Q: What does LDA give for a freestanding sheet of NbTe2 (space group P63/mmc) (number of layers: 3)?
A: The work function is 4.84 eV.

Q: What does SG4 give for the Mo3Nb2W2(001) surface (space group C2/m) (7.0 Å slab)?
A: The work function is 3.75 eV.

Task: estimate the HSE06 result for the (001) surface of Ti2Au (space group I4/mmm) (16.7 Å film).
Answer: work function 4.22 eV

Q: What does PBEsol give for the Mo5W4Zr(101) surface (space group P4/mmm) (9.3 Å slab)?
A: The work function is 4.08 eV.